DFT results

HSE06 (relaxed in HSE06) gives fluorine incorporated in place of oxygen in an amorphous In-Ga-O network (In-to-Ga ratio of 1 to 1) (O site, d(Ga–O) = 1.88, 1.93 Å and d(In–O) = 2.17 Å in the defect-free cell) (remark: a learned potential made the glass; not checked against measurements; one site in one model; includes a lasting rearrangement of the glass) a reaction energy of filling the O vacancy (negative if favourable) (from ½F2, charge 0 when empty and +1 when filled, Fermi level at the conduction band minimum) of -4.91 eV and a reaction energy of filling the O vacancy (negative if favourable) (from ½F2, charge +2 when empty and +1 when filled, Fermi level at the conduction band minimum) of -4.28 eV.
B2GP-PLYP-D3(BJ)//ωB97X-D3(BJ) predicts that the gas-phase dissociative electron attachment e⁻ + TiMeCl2 → TiCl2 + CH3⁻ (remark: not checked against measurements) has a thermochemical threshold energy at 0 K of 2.50 eV.